First-principles data

| crystal | space group | case | functional | remark | result | measured |
|---|---|---|---|---|---|---|
| Co3Zn | P-6m2 | (11-20) surface, 3.8 Å film | hybrid DFT (HSE06) | doubtful: the cells may be in different spin or electronic states, so their differences needn't come from the stated change | DOS within ~0.2 eV of EF 0.250 states/eV per atom; spin polarisation in the vicinity of the Fermi level -0.25 %; max. atomic spin moment ms 2.309 μ_B | - |
| Sc6Se5S | C2/m, No. 12 | (010) slab, 17.1 Å thin film | DFT (r2SCAN) | - | DOS within ~0.2 eV of EF 0.274 states/eV per atom | - |
| La2AgCu | Pmn21 | (010) surface, 15.0 Å film | DFT (r2SCAN) | - | DOS within ~0.2 eV of EF 0.850 states/eV per atom | - |
| CrPdP | P-62m, No. 189 | (10-10) slab, 10.9 Å thin film | HISS | - | DOS within ~0.2 eV of EF 0.192 states/eV per atom; spin polarisation in the vicinity of the Fermi level 8.63 %; max. atomic spin moment ms 3.682 μ_B | - |
| AuBi2As | - | slab cut parallel to the (11-20) plane, around 10 Å in thickness, indices relative to the ordered structure's axes, outermost Au exchanged for Ni | DFT (r2SCAN) | doubtful | DOS within ~0.2 eV of EF 0.521 states/eV per atom | - |
| Ti5V3C2N2 | Cm | (010) surface, 3.4 Å film | SOGGA | - | DOS within ~0.2 eV of EF 0.982 states/eV per atom | - |
| BaAl2Si2 | I4/mmm, No. 139 | (101) slab, 8.0 Å thin film | DFT (LDA) | - | DOS within ~0.2 eV of EF 0.299 states/eV per atom | - |
| AgCu4Zn5 | P4/mmm, No. 123 | (110) slab, 4.0 Å thin film | r2SCAN+D3(BJ)-ATM | doubtful | DOS within ~0.2 eV of EF 0.319 states/eV per atom | - |
| Ta2Nb2CN3 | P-3m1 | (11-20) surface, 6.1 Å film | DFT-PBEsol | - | DOS within ~0.2 eV of EF 0.581 states/eV per atom | - |
| FePt2 | - | slab cut parallel to the (10-10) plane, approximately 13 Å thick | DFT (r2SCAN) | - | DOS within ~0.2 eV of EF 0.668 states/eV per atom; spin polarisation in the vicinity of the Fermi level -55.10 %; max. atomic spin moment ms 3.463 μ_B | - |
| Sr2Pt2Al3 | C2/m | (100) surface, 14.6 Å film | SOGGA | - | DOS within ~0.2 eV of EF 0.515 states/eV per atom | - |
| Ru5Rh | - | slab cut parallel to the (100) plane, approximately 12 Å in thickness, {10-11}-oriented in the parent hexagonal frame, cobalt in place of the outermost ruthenium | DFT-PBEsol | - | DOS within ~0.2 eV of EF 1.176 states/eV per atom; spin polarisation in the vicinity of the Fermi level -4.63 %; max. atomic spin moment ms 1.420 μ_B | - |
| orthorhombic LaTiO3 | Pnma, No. 62 | (100) slab, 5.6 Å thin film | DFT (r2SCAN) | - | DOS within ~0.2 eV of EF 0.496 states/eV per atom | - |
| MgCu2In | - | slab cut parallel to the (110) plane, ~11 Å thick, outermost Cu replaced by Zn | DFT (r2SCAN) | doubtful | DOS within ~0.2 eV of EF 0.291 states/eV per atom | - |
| Hf8Sn | I4/mmm, No. 139 | (100) slab, 14.2 Å thin film | OFR2 | - | DOS within ~0.2 eV of EF 1.102 states/eV per atom | - |
| CoPt | I4_1/amd, No. 141 | - | DFT (r2SCAN) | - | DOS within ~0.2 eV of EF 0.720 states/eV per atom; mean Fermi velocity ⟨vF⟩ 4.207 10⁵ m/s; spin polarisation in the vicinity of the Fermi level -56.96 %; max. atomic spin moment ms 2.064 μ_B | CoPt (CuAuI type, P4/mmm): ordered moment = 1.6 μB (for Co, ordered) |
| MoSi2 | Pnma, No. 62 | (001) slab, 4.2 Å thin film | DFT-PBEsol | - | DOS within ~0.2 eV of EF 0.453 states/eV per atom | - |
| SrN | C2/m, No. 12 | (001) slab, 13.3 Å thin film | DFT (r2SCAN) | - | DOS within ~0.2 eV of EF 0.623 states/eV per atom | - |
| PtIn4 | P4/nbm, No. 125 | - | v2-sregTM | doubtful | DOS within ~0.2 eV of EF 0.387 states/eV per atom | - |
| Ta2AlC MAX phase | - | (10-10) slab, 10.6 Å thin film | HSEsol+SOC | - | DOS within ~0.2 eV of EF 0.315 states/eV per atom | - |
| MgRuNiAl | F-43m | - | optB88-vdW | - | DOS within ~0.2 eV of EF 0.393 states/eV per atom; mean Fermi velocity ⟨vF⟩ 5.917 10⁵ m/s | - |
| RuPt4Pd | P4/mmm, No. 123 | - | DFT (LDA) | - | DOS within ~0.2 eV of EF 1.381 states/eV per atom | - |
| Ge2SbTe4 | C2/m, No. 12 | (110) slab, 11.6 Å thin film | DFT (LDA) | - | DOS within ~0.2 eV of EF 0.316 states/eV per atom | - |
| Y2ZrP3 | I4/mmm, No. 139 | (100) slab, 7.7 Å thin film | vdW-DF3-opt1 | - | DOS within ~0.2 eV of EF 0.361 states/eV per atom | - |